Formula  Symmetry  Case  Method  Remark  Result
PbGeO₄  Pnc2  -  r²SCAN  doubtful  directional harmonic mean hole mass ⟨1/mh*⟩⁻¹ 2.270 m0
Ge₂Si₃C₃  Pm  point defect Al(C) (site 1 of 3), 1/12 substitution  LDA  doubtful: it includes the strain energy of another functional's geometry  substitutional energy 1.29 eV